wurtzite Al₀.₆₇Sc₀.₃₃N(0001) capacitor with short-circuited Pt(111) electrodes, 8 cation planes thick, ordered alloy with zigzag chains of the rarer cation, fcc Pt strained to fit the film, abrupt single-domain model, polarized from bottom to top, with one N vacancy in the outermost layer at the bottom interface, one per 55 Å², neutral cell
functional: RPBE on r2SCAN+rVV10 geometries
remark: not checked against measurements
vacancy creation energy referred to N₂ at 0 K, with no correction: 0.57 eV